amorphous HfO₂ slab, bare before O was replaced by 2 Br at 0.8 per nm², recoil ejection of Hf from the surface, kick along the outward normal to the Hf atom, which has 5 Hf-O and 1 Hf-Br bonds to the surface and lies 1.65 Å below the highest atom, 1.19 nm² cell at 0 K by r²SCAN molecular dynamics (remark: not checked against measurements; a learned potential made the glass) → outward translational energy of desorbed HfBrO₂ (estimated, 19.2 eV recoil) 0.56 eV, outward translational energy of desorbed HfBrO₂ (estimated, 20.57 eV recoil) 3 eV, outward translational energy of desorbed HfO₂ (estimated, 33.35 eV recoil) 13.42 eV
amorphous SiO2 with 4.1 OH per nm², reaction O-SiH2Me* + H2O → O-SiHMe(OH)* + H2 (co-reactant's ligand exchange; following O-H* + SiH3Me → O-SiH2Me* + H2; the grafted Si is bonded to one O of the surface), 1.45 nm² cell by transition-state theory on HSE06-D3(BJ)//r²SCAN+rVV10 with a CCSD(T) cluster correction (remark: r2SCAN+rVV10 missed its lab check on barriers; one patch of a glass that a learned potential made) → log10(k/s⁻¹) from the adsorbed state at 300 °C -1.5, log10(k/s⁻¹) from the adsorbed state at 400 °C 0.3